DFT results

1. BH3(ads) → BH2(ads) + H(ads) on Rh(211) with 1.7 nm⁻² of preadsorbed hexafluoroacetylacetonate, 1.78 nm² cell, hfac: hexafluoroacetylacetonate: harmonic transition-state theory on optB88-vdW//rev-vdW-DF2 (remark: the same calculation in rev-vdW-DF2 missed its lab check on clean surfaces' barriers; the layer has a lower arrangement that the search missed; the search may have missed a lower arrangement of the layer) log10 of the forward rate coefficient in s⁻¹ at 200 °C 11.8, log10 of the forward rate coefficient in s⁻¹ at 300 °C 12.2, log10 of the forward rate coefficient in s⁻¹ at 400 °C 12.5, log10 of the reverse rate constant in s⁻¹ at 300 °C, per site at unit coverages 8.4
2. CH3CH2OH* → CH3CHOH* + H* on Ir(111) already carrying 2.9 × 10¹⁴ CH2CHCH2/cm², 1.03 nm² cell: harmonic transition-state theory on RPBE//rev-vdW-DF2 (remark: the reactant is unbound in this method, so this means little) log10 of the forward rate coefficient in s⁻¹ at 200 °C -1.9, log10 of the forward rate coefficient in s⁻¹ at 300 °C 0.5, log10 of the forward rate coefficient in s⁻¹ at 400 °C 2.2